CuLaRh₄ (#187) by r2SCAN → mean Bader charge (La) 1.62 e, mean Bader charge (Rh) -0.40 e, mean Bader charge (Cu) -0.01 e
Ge₂PdTe₄ (#166) by r²SCAN+rVV10 → mean Bader charge (Pd) -0.14 e, mean Bader charge (Ge) 0.37 e, mean Bader charge (Te) -0.15 e
Sc4CuGaAl2 (R-3m) by r2SCAN → mean Bader charge (Sc) 1.38 e, mean Bader charge (Cu) -1.31 e, mean Bader charge (Ga) -1.48 e, mean Bader charge (Al) -1.37 e
Sr2NbMoO6 (Fm-3m) by r²SCAN+U → mean Bader charge (Sr) 1.65 e, mean Bader charge (Nb) 2.81 e, mean Bader charge (Mo) 2.03 e, mean Bader charge (O) -1.36 e
IrPdZr₃ (#63) by r2SCAN → mean Bader charge (Zr) 1.21 e, mean Bader charge (Ir) -2.11 e, mean Bader charge (Pd) -1.29 e
CaThN2 (I41/amd) by r2SCAN → mean Bader charge (Ca) 1.46 e, mean Bader charge (Th) 2.34 e, mean Bader charge (N) -1.90 e
LaPtCuIn5 (Imm2) by r2SCAN → mean Bader charge (La) 1.57 e, mean Bader charge (Pt) -1.46 e, mean Bader charge (Cu) -0.55 e, mean Bader charge (In) 0.09 e
HgBr (I4/mmm) by r²SCAN+rVV10 → mean Bader charge (Hg) 0.45 e, mean Bader charge (Br) -0.45 e
B₂MgO₆Zr (#148) by r2SCAN → mean Bader charge (Mg) 1.78 e, mean Bader charge (Zr) 2.77 e, mean Bader charge (B) 2.42 e, mean Bader charge (O) -1.57 e
Ca₂IrO₄ (#142) by r2SCAN → mean Bader charge (Ca) 1.59 e, mean Bader charge (Ir) 1.74 e, mean Bader charge (O) -1.23 e
CrO₈P₂V (#1) by r²SCAN+U → mean Bader charge (Cr) 1.99 e, mean Bader charge (V) 2.06 e, mean Bader charge (P) 3.90 e, mean Bader charge (O) -1.48 e
CaAg2F12 (P-4m2) by r²SCAN+rVV10 → mean Bader charge (Ag) 1.98 e, mean Bader charge (Ca) 1.74 e, mean Bader charge (F) -0.48 e